Within PBEsol on rescaled r2SCAN geometries, a free-standing 1.2 nm diameter [100] nanowire of TaP (I41md) (24 atoms per repeat, as Ta12P12, in a competing spin state with moments of up to 0.16 μB that sum to 0.17 μB) (remark: not checked against measurements; functionals differ widely on its moments; another spin state competes) is found to have a ballistic conductance per unit cross-sectional area along the wire at 300 K of 0.430 ×10¹⁵ S/m².